Computed values

H2Mg2O3 [P-3m1, no. 164] | BEEF-vdW | bulk modulus: 45 GPa
V2WGe2 [P4/mbm] | PBEsol | bulk modulus: 204 GPa
V7Cu [I4/mmm] | PET-OMat-S (machine-learned potential) | bulk modulus: 167 GPa
AgSbTe2 [Cmmm, no. 65] | WC | bulk modulus: 66 GPa [measured: AgSbTe2 (Fm-3m): bulk modulus 45 GPa]
PtCoCu2Al6 [P3m1] | MACE-MPA-0 (machine-learned potential) | bulk modulus: 135 GPa
CaCu2In [R-3m, no. 166] | HSE06 | bulk modulus: 45 GPa
GaPd8Ru2 [C2/m, no. 12] | PET-OMat-S (machine-learned potential) | bulk modulus: 175 GPa
ordered SnS0.25Se0.5Te0.25 [P4/mmm, no. 123] | SG4 | bulk modulus: 55 GPa
ordered Hg0.25Zn0.75S [R3m, no. 160] | Stillinger-Weber (force field) | bulk modulus: 83 GPa
CaYPTe [R3m] | SevenNet-0 (machine-learned potential) | bulk modulus: 54 GPa
La2CoPtC [P4/mmm], on the lattice of La2CoAuC | r2SCAN | bulk modulus: 95 GPa
C10ZnMn2O10 [P-1] | rVV10 | bulk modulus: 12 GPa
Ti [Fm-3m] | PET-MAD-S 1.6 (machine-learned potential) | bulk modulus: 86 GPa [measured: Ti (P63/mmc): bulk modulus 107.7 GPa (293 K)]
LuN2OTa [P4mm, no. 99], at 10 GPa | PBEsol | bulk modulus: 191 GPa
CaSnTe2 [P4/mmm] | r2SCAN | bulk modulus: 42 GPa
Rh3NiAl4 [P4/mmm] | SevenNet-0 (machine-learned potential) | bulk modulus: 177 GPa
NSnTi3 [Cmcm, no. 63] | r2SCAN | bulk modulus: 147 GPa
MoSiZr [P-62m, no. 189] | PBEsol | bulk modulus: 188 GPa
ZrIr2Au [P4/mmm] | PBEsol | bulk modulus: 256 GPa
Fe5PdPt4 [Pmmm, no. 47] | MACE-MPA-0 (machine-learned potential) | bulk modulus: 198 GPa
AlGaTe3 [Pmm2, no. 25] | PET-OMAD-S (machine-learned potential) | bulk modulus: 27 GPa
NbRuMo4 [Cmmm] | HSE06 | bulk modulus: 273 GPa
NV8 [P4_2/mnm, no. 136] | r2SCAN | bulk modulus: 215 GPa
Ru4V5W [P4/mmm, no. 123] | r2SCAN | bulk modulus: 269 GPa
Ag4InBi [F-43m] | r2SCAN | bulk modulus: 75 GPa
Fe2Te [C2/m] | PET-OMat-S (machine-learned potential) | bulk modulus: 65 GPa
GePd [Cmcm, no. 63] | PBEsol | bulk modulus: 143 GPa
ordered InGaBiAs0.5Sb0.5 [C2, no. 5] | PET-OMat-S (machine-learned potential) | bulk modulus: 37 GPa
AlCd2O8Sc3 [R-3m, no. 166] | SevenNet-l3i5 (machine-learned potential) | bulk modulus: 142 GPa
GaHNaSb [P6_3mc, no. 186] | SevenNet-l3i5 (machine-learned potential) | bulk modulus: 21 GPa
ordered Sn0.25Si0.75O2 [C2, no. 5] | rigid-ion Morse (force field) | bulk modulus: 10 GPa
BaLa2Co [R-3m] | PET-OMat-S (machine-learned potential) | bulk modulus: 18 GPa